Calculated properties

Task: estimate the DFT-HSE06 result for tetragonal Ba₄InO₁₂Ta₂Tl (P4/m, no. 83).
Answer: computed band gap Eg 3.90 eV

Task: estimate the DFT-HSE06 result for tetragonal AgBr₆Cs₂Y (I4/m, no. 87).
Answer: computed band gap Eg 4.67 eV

Task: estimate the DD-r2SCANH with spin-orbit coupling result for orthorhombic Ga₂S₃ (Cmc2₁, no. 36).
Answer: computed band gap Eg 4.33 eV
As measured, Ga2S3 (Cc) has a band gap of 3.2 eV.

Q: What does DFT-HSE06 give for orthorhombic BeS₄Sc₂ (Pnma, no. 62)?
A: The computed band gap Eg is 2.80 eV.